Simulation summary

We ran PBEsol on O substituting for N (next to 6 Mo) in TiMoAlN (space group P-3m1) (1 in 8) and found that its density of states within about 0.4 eV of the Fermi level is 0.553 states/eV per atom.

When Cr substituting for Se (site 1 of 3) in ZrSe3 (space group P21/m) (1 in 24) is calculated with LDA (remark: doubtful: the moment doesn't fit the electron count, so bands are partly filled on this k-mesh), the net spin moment of the cell is 4.499 μB and the largest spin moment on one atom is 3.713 μB.

When Ga incorporated on the Hf sublattice in rock-salt HfC (space group Fm-3m) (1 in every 16 substituted) is calculated with r2SCAN-L, the density of states within about 0.4 eV of the Fermi level is 0.204 states/eV per atom.

We ran PBEsol on the (001) surface of CaSe2O5 (space group C2/c) (8.0 Å film) and found that its electron affinity is 2.8 eV.

When Se incorporated on the Te sublattice (next to 2 Cd and 2 Mg) in monoclinic MgCd2STe2 (space group Cm) (1 in every 12 substituted) is calculated with r²SCAN, the lattice constant a is 14.65 Å, the lattice constant b is 4.440 Å, the lattice constant c is 6.221 Å, the mean distance from the doped site to its 4 nearest neighbours is 2.645 Å and the change in volume per atom is -1.226 %.

We ran HSE06 on the (11-20) surface of InMnVF6 (space group P312) (5.5 Å film) (remark: doubtful: the cells may differ in a second way, such as a distortion that only some of them made, so their differences needn't come from the stated change) and found that its theoretical band gap is 4.0 eV.

We ran r2SCAN+rVV10 on a neutral Sn interstitial in Ca2Ir2InSn3 (space group Cm) (32-atom cell, from the pure elements) and found that its defect formation energy is 2.9 eV.

We ran HSE12s on tetragonal AgCu4 (space group P4/nmm) and found that its density of states within about 0.2 eV of the Fermi level is 0.223 states/eV per atom.

When a neutral Ti vacancy defect (site 1 of 3) in tetragonal Ti5Ru4Zn (space group P4/mmm) (supercell size: 40 atoms) is calculated with HSE06, the density of states within about 0.4 eV of the Fermi level is 0.297 states/eV per atom.

We ran rev-vdW-DF2 on a two-dimensional crystal of 2H-NbTe2 (space group P6_3/mmc) (3 ML) and found that its work function is 5.3 eV.

When the orthorhombic Pt5NiCu6 (001) surface (space group Immm) (11.4-Å-thick slab) is calculated with HSE06, the density of states within about 0.2 eV of the Fermi level is 0.265 states/eV per atom, the spin polarisation near the Fermi level is -8.34 % and the largest spin moment on one atom is 0.921 μB.

When a neutral Se vacancy (4-fold site) in Bi2Se3 (space group P-1) (30-atom cell, Bi-rich) is calculated with LDA (remark: doubtful: it includes the strain energy of another functional's geometry), the defect formation energy is 1.2 eV.